## cubic perovskite MoBaO₃ (Pm3̄m)
DFT (r2SCAN) results
⟨σ_abs⟩/V over the 700–1350 nm band for a small sphere in H₂O: 12.8 μm² per μm³
⟨σ_abs⟩/V over the 400–700 nm band for a small sphere in H₂O: 28.1 μm² per μm³

## lithiated spinel TiLiO₂
DFT (r2SCAN) results
⟨σ_abs⟩/V over the 700–1350 nm band for a small sphere in H₂O: 22.7 μm² per μm³
⟨σ_abs⟩/V over the 400–700 nm band for a small sphere in H₂O: 15.0 μm² per μm³

## BiLa₃O₄ (P4/mmm)
DFT (r2SCAN) results
⟨σ_abs⟩/V over the 700–1350 nm band for a small sphere in H₂O: 25.3 μm² per μm³
⟨σ_abs⟩/V over the 400–700 nm band for a small sphere in H₂O: 11.3 μm² per μm³

## cubic perovskite MoSrO₃
DFT (r2SCAN) results
⟨σ_abs⟩/V over the 700–1350 nm band for a small sphere in H₂O: 10.3 μm² per μm³
⟨σ_abs⟩/V over the 400–700 nm band for a small sphere in H₂O: 37.3 μm² per μm³